DFT results

CaMgH₄ (space group P2₁/m), biaxially strained by -1.5% in the (010) plane; PBE; cell parameter a 5.775 Å; unit cell dimension b 3.685 Å; lattice constant c 6.018 Å; volumetric mass density 1.803 g/cm³; nearest-neighbor distance averaged over all atoms 2.002 Å; minimum first-shell distance around Mg 1.903 Å
Mo3SnS8 (space group P-6m2); r²SCAN+D3(BJ); cell parameter a 3.274 Å; lattice constant c 24.49 Å; volumetric mass density 4.844 g/cm³; nearest-neighbor distance averaged over all atoms 2.446 Å; minimum first-shell distance around Sn 2.505 Å; maximum first-shell bond length around tin 2.505 Å
PdNi (space group R-3m); PBEsol; cell parameter a 2.656 Å; lattice constant c 12.52 Å; volumetric mass density 10.76 g/cm³; nearest-neighbor distance averaged over all atoms 2.589 Å; minimum first-shell distance around Pd 2.589 Å; maximum first-shell bond length around palladium 2.656 Å
Hf₆C₅ (space group C2/m), biaxially strained by +0.8% in the (001) plane; PBEsol; cell parameter a 5.704 Å; unit cell dimension b 9.860 Å; lattice constant c 5.647 Å; volumetric mass density 12.56 g/cm³; nearest-neighbor distance averaged over all atoms 2.242 Å; minimum first-shell distance around Hf 2.221 Å
ordered W₀.₅Mo₀.₅ (space group Ama2), +1.2% uniaxial deformation along [010]; r²SCAN; cell parameter a 5.027 Å; unit cell dimension b 7.232 Å; lattice constant c 7.100 Å; volumetric mass density 14.40 g/cm³; nearest-neighbor distance averaged over all atoms 2.596 Å; minimum first-shell distance around W 2.532 Å
EuGd₂S₄ (space group I4̄2d); PBE+U; cell parameter a 8.565 Å; lattice constant c 8.528 Å
Au₅Cu₃Sn₈ (space group C2/m), biaxially strained by +0.75% in the (001) plane; r²SCAN; cell parameter a 13.11 Å; unit cell dimension b 4.325 Å; lattice constant c 12.95 Å; volumetric mass density 10.30 g/cm³; nearest-neighbor distance averaged over all atoms 2.701 Å; minimum first-shell distance around Cu 2.620 Å
PrCo₄B (space group P6/mmm); PBE; cell parameter a 5.123 Å; lattice constant c 6.821 Å; vs experimental value: a = 5.112 Å (CeCo4B type, 298 K)